Formula & Space group & Theory & Result \\
\hline
Tl2CuCdBr6 & I4/m & r2SCAN+rVV10 shifted to the HSE06 gap & calculated onset–gap separation (E_onset − E_gap) 0.05 eV; E_onset (direct absorption, α = 10/μm) 1.85 eV; α_dir(589 nm) 11 per μm; ideal solar cell efficiency for a 0.5 μm thick absorber with direct absorption only 26.4 % \\
potassium cadmium zirconium sulfide K2CdZr3S8 & #160 & r2SCAN+rVV10 & m_e* in the ab plane 0.65 m_e; electron m* (∥ c) 12 m_e \\
CsSiTe3 & #9 & r2SCAN+rVV10 & hydrostatic pressure coefficient of the energy gap -123 meV/GPa; calculated dE_g/d ln V 1.73 eV; calculated logarithmic volume derivative of the minimum direct bandgap 1.73 eV; K 14.1 GPa \\
beryllium iron fluoride Be2FeF6 & #15 & r2SCAN+U & mean atomic volume 12 A^3/atom \\
Cs2Ag2ZrSe4 & C222 & r2SCAN+rVV10 shifted to the HSE06 gap & index of refraction for a-polarized light (589 nm) 2.47; refractive index along the b axis at 589 nm 2.41; c-axis refractive index at 589 nm 2.47 \\
Ti3Ni2Ga3 intermetallic & #189 & r²SCAN & mean atomic volume 14 A^3/atom \\
HfRh4Zn2Sn & P4/mmm & r²SCAN & stiffness matrix element C11 291 GPa; stiffness matrix element C12 121 GPa; stiffness matrix element C13 179 GPa; stiffness matrix element C33 226 GPa; stiffness matrix element C44 97.7 GPa; stiffness matrix element C66 87.9 GPa \\
Fe3(AsO4)2(O2)4 & P1 & r2SCAN+U & bulk elastic modulus 42 GPa \\
rhodium platinum boride RhPtB & #31 & r²SCAN & d_NN(Rh–B) 2.10 Å; d_NN(Pt–B) 2.15 Å \\
hafnium aluminum germanide Hf4AlGe7 & #119 & r²SCAN & mean atomic volume 18 A^3/atom \\
Ca3Ni3Cu intermetallic & #63 & r²SCAN & shortest Ni–Ni bond length 2.37 Å; d_NN(Ni–Cu) 2.44 Å; d_NN(Ca–Ni) 2.82 Å \\
TaCoNiPt intermetallic & #47 & r²SCAN & rigidity modulus 123 GPa; Young's modulus 316 GPa; Poisson ratio (ν) 0.28; density 15.5 g/cm^3; K 240 GPa; universal anisotropy index (5G_V/G_R + K_V/K_R − 6) 0.40 \\